Simulation summary

gamma-indium monoselenide (R3m), -3% strain along the [0001] axis, no transverse cell relaxation
functional: SevenNet-0+D3(BJ) (machine-learned potential)
lowest zone-centre optic mode frequency (negative when imaginary): 21.67 cm⁻¹

ordered In0.75Ga0.25Se0.75S0.25 (P3m1)
functional: r2SCAN+D3(BJ)
lowest zone-centre optic mode frequency (negative when imaginary): 17.66 cm⁻¹

GaNaK2As2 (Ibam), (001)-plane biaxial strain: -1%
functional: GGA-PBEsol
lowest zone-centre optic mode frequency (negative when imaginary): 74.71 cm⁻¹

PtKCsCl3Br3 (R3m)
functional: r²SCAN
lowest zone-centre optic mode frequency (negative when imaginary): 26.25 cm⁻¹

titanium aluminide (P-6m2)
functional: r²SCAN
lowest zone-centre optic mode frequency (negative when imaginary): 187.4 cm⁻¹

1T-tantalum diselenide, (0001)-plane biaxial strain: -1%
functional: rev-vdW-DF2
lowest zone-centre optic mode frequency (negative when imaginary): 153.2 cm⁻¹

w-boron nitride (P63mc)
functional: r²SCAN
lowest zone-centre optic mode frequency (negative when imaginary): 487.4 cm⁻¹
direction-averaged optical dielectric constant: 4.461
lab value: BN (zincblende, F-43m): electronic permittivity 4.5

fluorite-type CoSi2 (Fm-3m)
functional: rev-vdW-DF2
lowest zone-centre optic mode frequency (negative when imaginary): 328.0 cm⁻¹

hafnium diselenide, two-dimensional crystal
functional: GGA-PBEsol
lowest zone-centre optic mode frequency (negative when imaginary): 96.94 cm⁻¹

Co3Mn (P2/m)
functional: MEAM (force field)
lowest zone-centre optic mode frequency (negative when imaginary): -40.60 cm⁻¹

RuCo2Si (Fm-3m), with the lattice vectors of Co2MnSi
functional: PET-OMat-S (machine-learned potential)
lowest zone-centre optic mode frequency (negative when imaginary): 176.9 cm⁻¹

TaMoSe4 (P-6m2), +3% biaxial strain in the (0001) plane
functional: PBE+D3(BJ)
lowest zone-centre optic mode frequency (negative when imaginary): 29.92 cm⁻¹

cesium hexafluoroantimonate (R-3)
functional: GGA-PBE
lowest zone-centre optic mode frequency (negative when imaginary): 31.27 cm⁻¹

ordered Ga0.75Al0.25As (Cm), (001)-plane biaxial strain: -0.5%
functional: GFN1-xTB (tight binding)
lowest zone-centre optic mode frequency (negative when imaginary): 43.79 cm⁻¹

Li2MnN2 (P-3m1), -0.75% uniaxial strain along [1-100]
functional: PET-OMat-S (machine-learned potential)
lowest zone-centre optic mode frequency (negative when imaginary): 295.0 cm⁻¹

AlGaInP3 (P3m1)
functional: GFN1-xTB (tight binding)
lowest zone-centre optic mode frequency (negative when imaginary): 50.04 cm⁻¹